Calculated properties

magnesium gallium selenide (MgGa2Se4) (I-42m); r²SCAN+rVV10; net spin moment 0.0 μB per atom
Tl2MgCl4 (I4/mmm); DFT-r2SCAN; calculated density 4.89 g/cm^3; decomposition energy (negative if stable) 8 meV/atom; cohesion energy 3.19 eV atom⁻¹
CaLa2Pt2 (Pmmn); r²SCAN+rVV10; net spin moment 0.0 μB per atom
Cu on Rh(100), at 350 K and 0.1 ML/s; DFT-PBE; activation energy for terrace diffusion 0.592 eV; activation barrier for downward interlayer transport 0.484 eV
SiC: 4H-SiC with 1 N added, and 1 C and 1 Si removed, in charge state −1, structure 9d6f24; our DFT code (PBEsol); energy relative to the starting structure -0.33 eV
H in Cu with 50 ppm Ti at 168 °C and −1.5 GPa; PBE with harmonic transition-state theory and trapping (remark: positive pressure is hydrostatic tension); log10(D_app [m²/s]) -10.58; common logarithm of the permeability in mol/(m s √Pa) -16.45
LuNiBC (P4/nmm); DFT-r2SCAN; atomic volume 11 Å³/atom
H|Si3|F at −1% strain with 15×10¹² electrons per cm²; DFT-r2SCAN; band gap change due to the Stark effect -55 meV; capacitive equivalent thickness 1.70 nm
hexagonal LiSrPO4 (P63); r²SCAN+rVV10; calculated density 3.52 g/cm^3; decomposition energy (negative if stable) 54 meV/atom; cohesion energy 5.59 eV atom⁻¹
Al(OH)2Cl·2H2O (C2/c); r²SCAN+rVV10; formation energy -1.5 eV atom⁻¹
ruthenium (0001) with an overlayer of platinum (strain −1.5%, temperature 400 °C, pressure 100 Pa); our DFT code (PBE) (remark: counted from water less hydrogen); ΔE_O 1.93 eV
CsZr2Sn2Te2 (001) (I4/mmm); DFT-r2SCAN; vacuum work function 1.8 eV
AlAs, doped with 10^19 cm⁻³ Mg, grown at 400 °C with anion share 0.3; VASP (PBEsol with hybrid band edges); log₁₀(p/cm⁻³) 14.02; log₁₀ of the solute saturation concentration in cm⁻³ 15.11; dopant supersaturation 0.376 eV
InSe: monolayer InSe with 1 Au and 2 O added, and 1 Se removed, structure d7d4e5; our DFT code (PBEsol); energy relative to the starting structure -2.32 eV
silver containing trace antimony at 400 °C under an applied −1.4 GPa; DFT-PBEsol (remark: positive pressure is hydrostatic tension); solute relaxation volume 6.74 Å^3; attempt frequency (ν*) 2.10 THz
Fe3Pd2CuSb3 (Cmme); DFT-r2SCAN; formation energy -0.1 eV atom⁻¹
Al(100) surface at 230 K under an incident Al flux of 100 ML/s; PBE hop and exchange barriers with kinetic Monte Carlo; fraction of atoms that exchange places with seed atoms 0.0 %
Na3MgSbTe (P4/nmm); the study of doping limits (r²SCAN+rVV10, against HSE06's band edges); E_pin(p-type) − E_VBM 0.28 eV; E_CBM − E_pin for n-type doping 0.13 eV; larger of the doping-limit offsets EC − E_lim(n) and E_lim(p) − EV 0.28 eV
Ba2ZnBiN (P21/m); r²SCAN+rVV10; calculated density 6.41 g/cm^3; cohesion energy 3.55 eV atom⁻¹
RbIF (I4/mmm); r²SCAN+rVV10; calculated density 4.35 g/cm^3; decomposition energy (negative if stable) 25 meV/atom; cohesion energy 2.99 eV atom⁻¹
Pr6Pd13Cd4 (Im-3m); DFT-r2SCAN; atomic volume 21 Å³/atom
KCa2CuCl6 (R3); rev-vdW-DF2; formation energy -2.0 eV atom⁻¹
barium diselenide (BaSe2) (C2/c); DFT-HSE06; calculated minimum direct band gap 1.72 eV
CaW2Al4 (110) (I4/mmm); DFT-r2SCAN; γ_surf 1.7 J/m2
Rh/Ru(0001) at −0.5% strain, 245 °C; RPBE; d-band center -1.88 eV; min. ΔEex with the 2nd layer 0.41 eV; adsorption energy of CO -1.51 eV
lead dioxide (PbO2) (P-3m1); r²SCAN+rVV10; sliding energy barrier 13.15 meV/Å^2; interlayer sliding barrier (at the harder gap if there are two) 13.15 meV/Å^2
NbO2Cl (P21/m); r²SCAN+D4; calculated E_gap 3.0 eV
NiInSb (R-3m); DFT-r2SCAN; atomic volume 20 Å³/atom
NbMo2Re (Immm); r²SCAN+rVV10; formation energy -0.1 eV atom⁻¹
HfTe3O8 (Ia-3); DFT-HSE06; calculated E_gap 5.2 eV
cesium bismuthide (Cs3Bi) (Fm-3m); r²SCAN+rVV10; formation energy -0.5 eV atom⁻¹
HoIr2Si2 (P4/nmm); DFT-r2SCAN; calculated density 12.24 g/cm^3; decomposition energy (negative if stable) 29 meV/atom; density of states at the Fermi energy 0.43 per eV per atom